We ran PBE on HfZr2CN2 (space group C2/c) and found that its ρ is 9.028 g/cm³, its average nearest-neighbor distance is 2.285 Å, its cell length a is 5.650 Å, its b is 9.802 Å, its c-axis lattice parameter is 5.644 Å and its β angle of the conventional unit cell is 109.3 °.
When rhombohedral bismuth is calculated with PBEsol, the ρ is 10.08 g/cm³, the average nearest-neighbor distance is 3.080 Å, the cell length a is 4.528 Å, the c-axis lattice parameter is 11.63 Å and the d_min(Bi–any atom) is 3.080 Å. In the lab, Bi (R-3m) shows a density of 9.8 g/cm³ (rhombohedral, 298 K) and a = 4.546, c = 11.862 Å (rhombohedral, 298 K, hexagonal axes).
When Ti2Ta3NbN6 (space group P-6m2) is calculated with PBEsol, the ρ is 11.20 g/cm³, the average nearest-neighbor distance is 2.156 Å, the cell length a is 2.938 Å, the c-axis lattice parameter is 16.17 Å and the average of the 6 shortest interatomic distances from the Ti site is 2.142 Å.
When CuCdPdEu (space group F-43m) is calculated with PBEsol, the ρ is 9.423 g/cm³, the average nearest-neighbor distance is 2.918 Å, the cell length a is 6.740 Å and the average of the 8 shortest interatomic distances from the Cu site is 2.918 Å.